First-principles data

reactant complex of the gas-phase silylation Cu(acac)2 + SiH2Cl2 → Cu(SiHCl2)(acac) + Hacac, doublet; Hacac: acetylacetone (enol), acac: acetylacetonate by ωB97X-D3(BJ) -> Cu-O distance (bond that the reaction breaks) 1.93 Å, Cu-O Mayer bond order (bond that the reaction breaks) 1.16, H-Si distance (bond that the reaction breaks) 1.47 Å, H-Si Mayer bond order (bond that the reaction breaks) 0.94, Cu-Si distance (bond that the reaction forms) 3.63 Å, Cu-Si Mayer bond order (bond that the reaction forms) 0.00
P-4m2 InAlP2 with 3.4×10²⁰ Sn atoms/cm³ occupying 3.12% of the In positions, periodically doped ordered alloy, neutral impurities, r2SCAN cell parameters from before doping, excluding SOC by LAK on r2SCAN geometries (remark: not checked against measurements; its carriers are neither clearly free nor bound) -> calculated mean energy of the majority-spin impurity band in the gap (above the valence band edge) 2.22 eV, calculated bottom of the majority-spin impurity band in the gap (above the valence band edge) 1.97 eV, calculated top of the majority-spin impurity band in the gap (above the valence band edge) 2.34 eV, filling of the majority-spin impurity band in the gap 79 %, share on Sn of the majority-spin impurity band in the gap 28 %, share on Sn's neighbors of the majority-spin impurity band in the gap 39 %
solution-phase Si-Si bond oxidation of SiF3-SiH2OH (Si cluster model, oxidizer: H2O2, solvent: water), multistep oxidation in 1 M etchant with 3 extra explicit solvent waters by ωB97M-V/SMD//B3LYP-D4 (remark: this method missed its lab check) -> Gibbs energy barrier at 25 °C (largest rise from the reactants or any minimum reached first) 50.9 kJ/mol, log10 of the Eyring rate per bond in s⁻¹ (25 °C, 1 mol/L of etchant) 3.9, log10 of the second-order Eyring rate constant per bond in L mol⁻¹ s⁻¹ (25 °C, dilute limit) 3.9
beta-Ga2O3 (C2/m, No. 12), pair made of a sulfur substitutional on oxygen and a missing gallium atom, Ga site of CN 4 (mean Ga–O 1.84 Å) plus O site of CN 4 (mean O–Ga 2.01 Å), net spin 1 μB at charge +2, 0 μB at charge +1, metastable at charges +2 and +1 by HISS + one-dimensional multiphonon theory with HSE06 coupling (remark: it has rearranged away from the named sites; one charge is never the lowest (negative U); the same atoms are lower as another defect; the host also self-traps holes; the repulsion is overstated; such values missed their lab check badly, and real capture can be far faster) -> direct multiphonon capture cross-section at 300 K (hole capture at charge +1) 4.6e-23 cm²